Computed values

PET-MAD (on structures that it relaxed, not DFT) predicts that a (001)-oriented Pb4 Pt1 surface (space group P4/nbm) has an activation energy for dissociative chemisorption of H2S(g) (ML potential energies and geometries) of 0.54 eV and a MLIP activation barrier E_a for dissociation of adsorbed H2S at MLIP-optimized geometries of 0.72 eV.